- MnRhB2 in P21/c, (001) surface: r2SCAN work function 5.0 eV
- Ca3SnTe4 in I4/mmm, (105) surface plane: r2SCAN+rVV10 surface energy 0.6 J/m2
- N6RbSc2Ti3 in P3m1: r2SCAN volume 12 Å³/atom
- Al2MgN4Sn in Pc: r2SCAN+rVV10 volume 12 Å³/atom